{"compound": "silanol-terminated SiO2 (α-cristobalite, (101) face) with 4.9 single ≡Si–OH sites per nm²", "system": "C atom (in C9H17N2O3Zr; bonded to 3 H and N; one of 3 alike) of the adsorbed product of the step O-Zr(C5H5)(NMe2)2* + O3 → O-Zr(C5H5)(NMe2)(NMeCH2-OOOH)* (earlier: ZrCp(NMe2)3 binds at O-H and loses NMe2 as HNMe2), areal coverage of 0.61 per square nanometer", "method": "PBEsol ΔSCF on r²SCAN+rVV10 geometries", "remark": "not checked against measurements; the product may have lower forms", "ΔE_B(C 1s) vs. gas-phase CpZr[N(CH3)2]3 (C bonded to 3 H and N) [eV]": 0.40}
{"compound": "fluorinated monoclinic HfO2(-111), with 18.3 F per nm²", "system": "C atom (bonded to 3 H and N; one of 6 alike) of intact adsorbed SiH(NMe2)3, coverage 0.76 per nm²", "method": "r²SCAN ΔSCF on r²SCAN+rVV10 geometries", "remark": "not checked against measurements; the surface is metastable, as it has a lower form; a bond of the surface opens", "ΔE_B(C 1s) relative to gas-phase 3DMAS (C bound to 3 H and N) [eV]": 1.95, "initial-state shift ΔE_init(C 1s) relative to C bonded to 3 H and N in a free SiH(NMe2)3 molecule [eV]": 2.88, "relaxation contribution to the C 1s BE shift relative to C bonded to 3 H and N in the free SiH(NMe2)3 molecule [eV]": -0.93}
{"compound": "hydroxylated α-Al2O3(0001) surface with 15.3 bridging OH groups per nm²", "system": "C atom (in C4H13AlN; bonded to 3 H and C) of the adsorbed product of the step O-H* + AlH3(NEtMe2) → O-AlH2(NEtMe2)* + H2, areal coverage of 0.73 per square nanometer", "method": "r²SCAN ΔSCF on r²SCAN+rVV10 geometries", "remark": "not checked against measurements; the product may have lower forms", "core-level C 1s binding-energy shift (relative to C bonded to 3 H and C in gaseous AlH3(NEtMe2)) [eV]": -1.50, "initial-state part of the C 1s shift (relative to C bonded to 3 H and C in gaseous AlH3(NEtMe2)) [eV]": -0.66, "final-state (screening) part of the C 1s shift (relative to C bonded to 3 H and C in gaseous AlH3(NEtMe2)) [eV]": -0.84}